Calculated properties

* 4H polytype of SiC (P6₃mc) with indium substituted for 2.08% of its silicon atoms (1.0×10²¹ dopants per cm³), ordered neutral h-site dopants, 4 C neighbors, undoped-host lattice (r2SCAN), site sym. 3m, w/o SOC: r²SCAN (remark: not checked against measurements; another form is close in energy, and other methods may prefer it) Fermi level below the valence band edge (undoped host with as many holes in rigid bands) 0.163 eV, density of states at the Fermi level (undoped host with as many holes in rigid bands) 9.3e+21 per eV per cm³
* SiGe (space group F-43m) doped with 2.2×10²⁰ cm⁻³ Ga occupying 0.926% of the Si sublattice, ordered alloy, periodic dopants in charge state q = 0, undoped lattice parameters from r2SCAN, w/o SOC: r²SCAN (remark: not checked against measurements) Fermi level below the valence band edge (undoped host with as many holes in rigid bands) 0.137 eV, density of states at the Fermi level (undoped host with as many holes in rigid bands) 2.5e+21 per eV per cm³
* 2H-WS2 (P63/mmc) with P on 1.56% of the S sites (5.7×10²⁰ cm⁻³), bulk layered crystal, periodic array of neutral dopants, at the undoped r2SCAN+rVV10 lattice, no spin-orbit coupling: LAK on r2SCAN+rVV10 geometries (remark: not checked against measurements) Fermi level below the valence band edge 0.333 eV, Fermi level below the conduction band edge 1.471 eV
* SiGe (space group F-43m) doped with 7.3×10²⁰ cm⁻³ Al occupying 3.12% of the Ge sublattice, ordered alloy, periodic dopants in charge state q = 0, undoped lattice parameters from r2SCAN, w/o SOC: r²SCAN (remark: not checked against measurements) Fermi level below the valence band edge (undoped host with as many holes in jellium) 0.295 eV
* Si3Ge (space group P-4m2) in which In replaces 6.25% of the Ge atoms (7.5×10²⁰ cm⁻³), ordered alloy, periodic dopants in charge state q = 0, undoped lattice parameters from r2SCAN, w/o SOC: HSE06 on r2SCAN geometries (remark: not checked against measurements) Fermi level below the valence band edge 0.268 eV, Fermi level below the conduction band edge 1.034 eV
* 4H polytype of SiC (P6₃mc) in which boron occupies 0.781% of the silicon sites (3.8×10²⁰ dopants per cm³), ordered neutral h-site dopants, 4 C neighbors, undoped-host lattice (r2SCAN), site sym. 3m, w/o SOC: TASK on r2SCAN geometries (remark: not checked against measurements; another form is close in energy, and other methods may prefer it) Fermi level below the valence band edge (undoped host with as many holes in rigid bands) 0.087 eV, density of states at the Fermi level (undoped host with as many holes in rigid bands) 6.5e+21 per eV per cm³
* GaAs (space group F-43m) doped with 8.1×10²⁰ cm⁻³ Si occupying 3.7% of the As sublattice, non-SOC calculation, ordered array of neutral impurities, host at its undoped r2SCAN lattice constants: r²SCAN (remark: not checked against measurements) Fermi level below the valence band edge (undoped host with as many holes in jellium) 0.251 eV
* 2H-MoSe2 (P63/mmc) with Ta on 3.12% of the Mo sites (5.0×10²⁰ cm⁻³), bulk layered crystal, periodic array of neutral dopants, at the undoped r2SCAN+rVV10 lattice, no spin-orbit coupling: LAK on r2SCAN+rVV10 geometries (remark: not checked against measurements; the sampled k-points may miss some valleys) Fermi level below the valence band edge 0.212 eV, Fermi level below the conduction band edge 1.244 eV
* SiGe (space group F-43m) doped with 3.7×10²⁰ cm⁻³ Al occupying 1.56% of the Ge sublattice, ordered alloy, periodic dopants in charge state q = 0, undoped lattice parameters from r2SCAN, w/o SOC: LAK on r2SCAN geometries (remark: not checked against measurements) Fermi level below the valence band edge 0.181 eV, Fermi level below the conduction band edge 1.255 eV
* diamond-structure Ge (Fd-3m) in which Ga replaces 1.56% of the atoms (N_Ga = 6.8×10²⁰ cm⁻³), neutral dopants arranged periodically, fixed undoped r2SCAN cell, without spin-orbit interaction, Ec evaluated at L: LAK on r2SCAN geometries (remark: not checked against measurements) Fermi level below the valence band edge (undoped host with as many holes in rigid bands) 0.322 eV, density of states at the Fermi level (undoped host with as many holes in rigid bands) 3.5e+21 per eV per cm³
* 2H-stacked WSe2 (P63/mmc) in which niobium substitutes for 2% of the tungsten atoms (impurity density 3.2×10²⁰ cm⁻³), bulk layered material, ordered neutral dopants, lattice constants fixed at pristine r2SCAN+rVV10 values, SOC neglected: TASK on r2SCAN+rVV10 geometries (remark: not checked against measurements; the sampled k-points may miss some valleys) Fermi level below the valence band edge (undoped host with as many holes in jellium) 0.210 eV
* InP (F-43m) with C on 6.25% of the P sites (1.2×10²¹ cm⁻³), periodic array of neutral dopants, at the undoped r2SCAN+rVV10 lattice, no spin-orbit coupling: TASK on r2SCAN geometries (remark: not checked against measurements) Fermi level below the valence band edge (undoped host with as many holes in jellium) 0.283 eV
* SiGe (space group F-43m) doped with 7.3×10²⁰ cm⁻³ Ga occupying 3.12% of the Ge sublattice, ordered alloy, periodic dopants in charge state q = 0, undoped lattice parameters from r2SCAN, w/o SOC: LAK on r2SCAN geometries (remark: not checked against measurements) Fermi level below the valence band edge 0.281 eV, Fermi level below the conduction band edge 1.341 eV
* F-43m phase of InP with Cd-for-In substitution at 6.25% of the In positions (doping level 1.2×10²¹ cm⁻³), regular array of uncharged dopant atoms, r2SCAN+rVV10-optimized cell of the undoped host, spin-orbit effects omitted: TASK on r2SCAN geometries (remark: not checked against measurements) Fermi level below the valence band edge (undoped host with as many holes in rigid bands) 0.286 eV, density of states at the Fermi level (undoped host with as many holes in rigid bands) 6.8e+21 per eV per cm³
* GaAs (space group F-43m) doped with 3.4×10²⁰ cm⁻³ Ge occupying 1.56% of the As sublattice, non-SOC calculation, ordered array of neutral impurities, host at its undoped r2SCAN lattice constants: LAK on r2SCAN geometries (remark: not checked against measurements) Fermi level below the valence band edge (undoped host with as many holes in rigid bands) 0.141 eV, density of states at the Fermi level (undoped host with as many holes in rigid bands) 3.7e+21 per eV per cm³
* Ge (Fd-3m) with Ga on 0.463% of the Ge sites (2.0×10²⁰ cm⁻³), periodic array of neutral dopants, at the undoped r2SCAN lattice, no spin-orbit coupling, conduction band edge taken at L: r²SCAN (remark: not checked against measurements) Fermi level below the valence band edge 0.152 eV, Fermi level below the conduction band edge 0.589 eV
* As-doped 2H-WSe2 (P63/mmc, 6.25% of Se sites substituted, 2.0×10²¹ cm⁻³), bulk layered material, ordered neutral dopants, lattice constants fixed at pristine r2SCAN+rVV10 values, SOC neglected: TASK on r2SCAN+rVV10 geometries (remark: not checked against measurements; the sampled k-points may miss some valleys) Fermi level below the valence band edge (undoped host with as many holes in jellium) 0.468 eV
* Si (Fd-3m) with Ga on 1.56% of the Si sites (7.7×10²⁰ cm⁻³), periodic array of neutral dopants, at the undoped r2SCAN lattice, no spin-orbit coupling: TASK on r2SCAN geometries (remark: not checked against measurements) Fermi level below the valence band edge 0.278 eV, Fermi level below the conduction band edge 1.227 eV
* diamond-structure Ge (Fd-3m) in which Al replaces 0.781% of the atoms (N_Al = 3.4×10²⁰ cm⁻³), neutral dopants arranged periodically, fixed undoped r2SCAN cell, without spin-orbit interaction, Ec evaluated at L: r²SCAN (remark: not checked against measurements) Fermi level below the valence band edge (undoped host with as many holes in jellium) 0.214 eV
* diamond-structure Ge (Fd-3m) in which Ga replaces 1.85% of the atoms (N_Ga = 8.1×10²⁰ cm⁻³), neutral dopants arranged periodically, fixed undoped r2SCAN cell, without spin-orbit interaction, Ec evaluated at L: TASK on r2SCAN geometries (remark: not checked against measurements) Fermi level below the valence band edge 0.397 eV, Fermi level below the conduction band edge 1.140 eV
* Si (Fd-3m) substitutionally doped with 1.5×10²¹ cm⁻³ In (3.12 at.%), non-SOC calculation, ordered array of neutral impurities, host at its undoped r2SCAN lattice constants: TASK on r2SCAN geometries (remark: not checked against measurements) Fermi level below the valence band edge (undoped host with as many holes in jellium) 0.444 eV
* Si3Ge (space group P-4m2) in which B replaces 3.12% of the Ge atoms (3.8×10²⁰ cm⁻³), ordered alloy, periodic dopants in charge state q = 0, undoped lattice parameters from r2SCAN, w/o SOC: TASK on r2SCAN geometries (remark: not checked against measurements) Fermi level below the valence band edge 0.207 eV, Fermi level below the conduction band edge 0.966 eV
* SiGe (F-43m) with B on 3.7% of the Si sites (8.7×10²⁰ cm⁻³), ordered alloy, periodic array of neutral dopants, at the undoped r2SCAN lattice, no spin-orbit coupling: r²SCAN (remark: not checked against measurements) Fermi level below the valence band edge (undoped host with as many holes in jellium) 0.328 eV
* 4H polytype of SiC (P6₃mc) with boron substituted for 6.25% of its silicon atoms (3.0×10²¹ dopants per cm³), ordered neutral h-site dopants, 4 C neighbors, undoped-host lattice (r2SCAN), site sym. 3m, w/o SOC: HSE06 on r2SCAN geometries (remark: not checked against measurements; another form is close in energy, and other methods may prefer it) Fermi level below the valence band edge (undoped host with as many holes in rigid bands) 0.347 eV, density of states at the Fermi level (undoped host with as many holes in rigid bands) 1.4e+22 per eV per cm³
* SiGe (space group F-43m) doped with 3.7×10²⁰ cm⁻³ In occupying 1.56% of the Ge sublattice, ordered alloy, periodic dopants in charge state q = 0, undoped lattice parameters from r2SCAN, w/o SOC: LAK on r2SCAN geometries (remark: not checked against measurements) Fermi level below the valence band edge (undoped host with as many holes in jellium) 0.187 eV
* 2H-WSe2 (P63/mmc) with Ta on 4.17% of the W sites (6.7×10²⁰ cm⁻³), bulk layered crystal, periodic array of neutral dopants, at the undoped r2SCAN+rVV10 lattice, no spin-orbit coupling: LAK on r2SCAN+rVV10 geometries (remark: not checked against measurements; the sampled k-points may miss some valleys) Fermi level below the valence band edge (undoped host with as many holes in jellium) 0.302 eV
* 2H-MoS2 (P63/mmc) with Nb on 12.5% of the Mo sites (2.3×10²¹ cm⁻³), bulk layered crystal, periodic array of neutral dopants, at the undoped r2SCAN+rVV10 lattice, no spin-orbit coupling: r2SCAN on r2SCAN+rVV10 geometries (remark: not checked against measurements) Fermi level below the valence band edge (undoped host with as many holes in jellium) 0.700 eV
* V-doped 2H-MoSe2 (P63/mmc, 12.5% of Mo sites substituted, 2.0×10²¹ cm⁻³), bulk layered material, ordered neutral dopants, lattice constants fixed at pristine r2SCAN+rVV10 values, SOC neglected: TASK on r2SCAN+rVV10 geometries (remark: not checked against measurements) Fermi level below the valence band edge (undoped host with as many holes in rigid bands) 0.478 eV, density of states at the Fermi level (undoped host with as many holes in rigid bands) 1.4e+22 per eV per cm³
* Si3Ge (space group P-4m2) in which B replaces 6.25% of the Ge atoms (7.5×10²⁰ cm⁻³), ordered alloy, periodic dopants in charge state q = 0, undoped lattice parameters from r2SCAN, w/o SOC: LAK on r2SCAN geometries (remark: not checked against measurements) Fermi level below the valence band edge (undoped host with as many holes in rigid bands) 0.279 eV, density of states at the Fermi level (undoped host with as many holes in rigid bands) 4.5e+21 per eV per cm³
* F-43m phase of InAs with Mg-for-In substitution at 6.25% of the In positions (doping level 1.1×10²¹ cm⁻³), regular array of uncharged dopant atoms, r2SCAN+rVV10-optimized cell of the undoped host, spin-orbit effects omitted: r²SCAN (remark: not checked against measurements) Fermi level below the valence band edge (undoped host with as many holes in rigid bands) 0.282 eV, density of states at the Fermi level (undoped host with as many holes in rigid bands) 6.3e+21 per eV per cm³
* Si3Ge (space group P-4m2) in which Al replaces 6.25% of the Ge atoms (7.5×10²⁰ cm⁻³), ordered alloy, periodic dopants in charge state q = 0, undoped lattice parameters from r2SCAN, w/o SOC: TASK on r2SCAN geometries (remark: not checked against measurements) Fermi level below the valence band edge (undoped host with as many holes in jellium) 0.317 eV
* Si3Ge (space group P-4m2) with 4.17% of the Si atoms replaced by In (1.5×10²¹ cm⁻³), ordered alloy, periodic array of neutral dopants, site beside 2 Si and 2 Ge, at the undoped r2SCAN lattice, site symmetry mm2, no spin-orbit coupling: r²SCAN (remark: not checked against measurements; another form is close in energy, and other methods may prefer it) Fermi level below the valence band edge (undoped host with as many holes in jellium) 0.428 eV